{"compound": "gaseous Fe(CO)3(py)⁺", "system": "quartet, cation of: tricarbonyl(pyridine)iron", "method": "r2SCAN-D4//ωB97X-D3(BJ)", "remark": "a ground state's spin is unsure", "electronic energy of the doublet relative to the quartet [eV]": -0.31}
{"compound": "gaseous Fe(CO)3(thf)⁺", "system": "quartet, cation of: tricarbonyl(tetrahydrofuran)iron", "method": "PBE0-D3(BJ)//ωB97X-D3(BJ)", "remark": "a ground state's spin is unsure", "electronic energy of the doublet relative to the quartet [eV]": 0.17}